Calculated properties

freestanding AlN thin film with (0001) orientation and 6 cation layers derived from the wurtzite structure (P63mc), 2 by 2 cell, the positive face taking up 4 Cl⁻ and the negative face the same number of H⁺ for every 33 Å² / r²SCAN+rVV10 (remark: not checked against measurements) / mean cation–Cl bond length for 3-coordinate Cl on the positively polarized surface 2.48 angstrom / average Bader charge of 3-fold coordinated Cl on the positive polar surface -0.79 e / mean cation–N bond length for 4-coordinate N on the positively polarized surface 1.91 angstrom / average Bader charge of 4-fold coordinated N on the positive polar surface -2.33 e